DFT results

formula & space group & case & theory & remark & result \\
\hline
zinc blende MgTe & - & Na replacing Mg (Na_{Mg}), 1 in 16 & SCAN+rVV10 & - & energy of substitution 1.7 eV \\
Ba2PdGe & - & (11-20) film, about 9 Å thick (on the ordered crystal's own axes) & GGA-PBEsol & - & a-axis length 7.752 Å; b-axis length 9.017 Å; avg. NN distance rNN 2.846 Å; separation of the outermost nuclei along the surface normal 6.782 Å \\
VRuMo2O10 & P4, No. 75 & neutral missing Mo atom (Va_{Mo}), 28-atom cell, from the pure elements & GGA-PBEsol & doubtful & formation energy 7.5 eV \\
FeCoNi3 & R3m, No. 160 & (11-20)-oriented surface, 6.1 Å film & r2SCAN meta-GGA & - & DOS near EF (about ±0.2 eV) 0.854 states/eV per atom; DOS spin polarization near EF -67.93 %; largest atomic spin magnetic moment 3.264 μB \\
LiZr2N3 & P-3m1 & - & PET-OMat-S (machine-learned potential) & - & V/N 12 Å3/atom \\
trirutile ZnTa2O6 & - & Ru replacing Ta (Ru_{Ta}), 1 in 8 & r2SCAN meta-GGA & doubtful & largest atomic spin magnetic moment 1.746 μB \\
Y3ZnGa3Ge2 & P-62m, No. 189 & (10-10)-oriented surface, 6.1 Å film & HSE06 hybrid DFT & - & DOS near EF (about ±0.2 eV) 0.244 states/eV per atom \\
CaAg2SiSe4 & I222 & (100) surface, 3.5 Å film & r2SCAN meta-GGA & - & electron affinity 3.6 eV \\
W2Pt3Pd & Pmm2 & neutral W vacancy (next to 4 Pd, 6 Pt and 2 W), 36-atom cell, from the pure elements & r2SCAN meta-GGA & - & formation energy 2.0 eV \\
La3Pt2NiSn3 & P-62m & - & r2SCAN meta-GGA & - & formation energy per atom -1.0 eV/atom \\
Co2InAg3Cu4 & Amm2, No. 38 & - & GGA-PBEsol & - & crystallographic density Dx 9.833 g/cm^3; avg. NN distance rNN 2.537 Å; a-axis length 4.004 Å; b-axis length 4.003 Å; c 17.08 Å; mean Ag–neighbor distance (12 nearest neighbors) 2.819 Å \\
Ga5Al7 & C2/m, No. 12 & (100)-oriented surface, 13.1 Å film & r2SCAN meta-GGA & - & surface energy per unit area 0.7 J/m2 \\
HgZn2S3 & Cm & Sb substituting for S (next to 2 Hg and 2 Zn), 1 in 15 & GGA-PBEsol & doubtful: it relaxed to a cell whose proportions differ from the given one's by over 8% & total spin moment ms of the cell 0.857 μB; largest atomic spin magnetic moment 0.150 μB \\
FeSeS & P21/c, No. 14 & Sb replacing S (Sb_{S}), 1 in 8 & r2SCAN+rVV10 & - & total spin moment ms of the cell 1 μB; largest atomic spin magnetic moment 0.548 μB \\
Co2Sb3 & R-3c, No. 167 & (10-11)-oriented surface, 7.9 Å film & r2SCAN+rVV10 & - & surface energy per unit area 1.4 J/m2 \\
CuCdAlS3 & Cm, No. 8 & neutral Cd antisite on the Al site (Cd_{Al}), 36-atom cell & HSE06 hybrid DFT & - & calculated largest energy gap near the Fermi level 1.979 eV; calculated HOMO-LUMO gap 0.000 eV \\